First-principles data

[DFT-PBEsol] cubic Ba4 O1 S3 (Pm-3m, no. 221) (remark: doubtful: the cell and its end members may not have kept one structure): alloy formation enthalpy from the Fm-3m parent compounds BaS and BaO = 139.0 meV per atom